We ran r2SCAN on HSE06 geometries on the complex formed by interstitial H and a Zn-on-Al substitution in wurtzite AlN (charge +1, spin 1/2, about Cs symmetry, nucleus: N with 4 Al at 1.89 to 1.91 Å, 2.98 Å from the atom with the most spin, mean of 2 alike) and found that its quadrupole coupling eQVzz/h of ¹⁴N is 0.33 MHz and its net spin on the atom (in its Voronoi cell) is 0.049 electrons.
When interstitial Pt in wurtzite GaN (P6₃mc, hexagonal) (charge +3, spin 1/2, about C1 symmetry, nucleus: N with 4 Ga at 1.96 to 2.03 Å and 1 Pt at 2.39 Å, 2.39 Å from the atom with the most spin) is calculated with HSE06 (remark: this charge is never the stable one; the sign means little, as η is near 1), the quadrupole coupling eQVzz/h of ¹⁴N is 1.35 MHz and the field-gradient asymmetry η is 0.98.